subsurface sulfur occupying an interstitial position in Pt(111), 2.1 S atoms/nm², lowest-energy site within 2.15 Å below the surface | rev-vdW-DF2 | S height above the topmost atoms of the clean surface -0.62 Å | nearest-neighbor S–Pt distance 2.20 Å | S Bader charge 0.11 e